Q: What does DFT (r2SCAN) give for PtPdAgB (11-20) [R3m] (7.7 Å thin film)?
A: The specific surface energy is 1.44 J/m².

Task: estimate the hybrid DFT (HSE06) result for PdCuIn4 (1 0 0) [I422] (6.6 Å thin film) (remark: doubtful: it includes the strain energy of another functional's geometry).
Answer: specific surface energy 0.74 J/m²

Q: What does hybrid DFT (HSE06) give for NaZrS2 (11-20) [R-3m] (3.6 Å thin film) (remark: doubtful: it includes the strain energy of another functional's geometry)?
A: The specific surface energy is 0.66 J/m².

Task: estimate the DFT-PBEsol result for IrNiO4 (1 1 0) [I41md] (8.8 Å thin film).
Answer: specific surface energy 1.59 J/m²

Q: What does r2SCAN+rVV10 give for HfCu2 (11-20) [P6/mmm] (12.7 Å thin film)?
A: The specific surface energy is 2.44 J/m².

Experiment gives Al (Fm-3m) a mean surface energy of 0.98 J/m² (crystal-vapor).
Task: estimate the PET-OMat-S (machine-learned potential) result for the (10-11) surface of Al [R-3m] (12.2 Å film).
Answer: specific surface energy 0.74 J/m²

Task: estimate the DFT (r2SCAN) result for the (010) surface of YbH2O2Cl [P21/m] (7.0 Å film).
Answer: specific surface energy 0.58 J/m²

Q: What does PBEsol+D3(BJ) give for MgCd2Se3 (0 1 0) [Imm2] (19.2 Å thin film) (remark: doubtful: it includes the strain energy of another functional's geometry)?
A: The specific surface energy is 0.60 J/m².

Q: What does DFT-PBEsol give for BaZn (1 1 0) [Pm-3m] (5.6 Å thin film)?
A: The specific surface energy is 0.51 J/m².

Q: What does DFT-PBEsol give for the (110) surface of Hf2NiC [Cmcm] (6.5 Å film)?
A: The specific surface energy is 2.74 J/m².

Task: estimate the HISS result for Sc3RhAl3Sn2 (10-10) [P-62m] (6.0 Å thin film) (remark: doubtful: it includes the strain energy of another functional's geometry).
Answer: specific surface energy 1.22 J/m²

Q: What does DFT-PBEsol give for ordered Zr0.5Ti0.5As (11-20) [P63mc] (3.7 Å thin film)?
A: The specific surface energy is 1.23 J/m².

Task: estimate the r2SCAN+SOC result for Mg4HfAg5 (1 0 1) [P4/mmm] (12.5 Å thin film) (remark: doubtful: it includes the strain energy of another functional's geometry).
Answer: specific surface energy 1.23 J/m²

Task: estimate the DFT (r2SCAN) result for the (110) surface of Au5Cu4Ge [P4/mmm] (4.4 Å film).
Answer: specific surface energy 1.01 J/m²

Q: What does hybrid DFT (HSE06) give for LaAgO (1 0 0) [P4/nmm] (10.0 Å thin film) (remark: doubtful: it includes the strain energy of another functional's geometry)?
A: The specific surface energy is 0.73 J/m².

Q: What does SevenNet-l3i5+D3(BJ) (machine-learned potential) give for Sr4O3F2 (0 1 0) [C2/m] (3.6 Å thin film)?
A: The specific surface energy is 0.87 J/m².